Simulation summary

[PBE+D3(BJ)] In2STe2 (space group R3m, #160): density = 6.338 g/cm³, mean distance to the nearest neighbour = 2.801 Å, lattice constant a = 4.077 Å, lattice constant c = 28.23 Å, mean distance from the In site to its first shell of neighbours = 2.846 Å
[PBEsol] β-LiAsSe2: density = 4.811 g/cm³, mean distance to the nearest neighbour = 2.470 Å, lattice constant a = 12.23 Å, lattice constant b = 5.385 Å, lattice constant c = 5.477 Å, β of the conventional cell = 113.4 °